According to HSE06+D3, BiGa2O5 (space group Pc) has an energy of formation of -1.6 eV per atom.